First-principles data

With r2SCAN, we obtain for LaAuSe₂ (Pbcm) a calculated VBM–CBM gap of 1.40 eV.
With HSE06, we obtain for SrGaI5 (I-4) a calculated VBM–CBM gap of 3.18 eV.
With HSE06, we obtain for ScSnO(BO₃) (Pnma) a calculated VBM–CBM gap of 3.94 eV.
Calculations on K₂NaAlH₆ (Fm3̄m) with HSE06+D3 yield a calculated VBM–CBM gap of 3.74 eV.
With r2SCAN, we obtain for RbBaIrH6 (R-3m) a calculated VBM–CBM gap of 3.36 eV.
Calculations on RbMnSb (P4/nmm) with HSE06 yield a calculated VBM–CBM gap of 1.69 eV.
Calculations on Hf5Se2S13 (P21/m) with HSE06+D3 yield a calculated VBM–CBM gap of 1.80 eV.
With r2SCAN, we obtain for YScTeSe (R3m) a calculated VBM–CBM gap of 0.00 eV.
With HSE06, we obtain for NaLiSb₂Te₄ (R3̄m) a calculated VBM–CBM gap of 1.13 eV.
Calculations on Ir₂Se₃ (R3̄c) with r2SCAN yield a calculated VBM–CBM gap of 0.63 eV.
With DD-RSH-CAM with spin-orbit coupling, we obtain for NaLaSe2 (R-3m) a calculated VBM–CBM gap of 3.27 eV.
Calculations on Sr₂BiSbO₆ (P2₁/c) with DD-r2SCANH with spin-orbit coupling yield a calculated VBM–CBM gap of 3.56 eV.
With HSE06, we obtain for K₂MgF₄ (I4/mmm) a calculated VBM–CBM gap of 8.83 eV.
With r2SCAN+rVV10, we obtain for TlBiGe₂Se₆ (P1) a calculated VBM–CBM gap of 1.61 eV.
With PBEsol, we obtain for B2 NiGa (Pm3̄m) a calculated VBM–CBM gap of 0.00 eV.
With HSE06, we obtain for Rb2NaLuF6 (Fm-3m) a calculated VBM–CBM gap of 8.65 eV.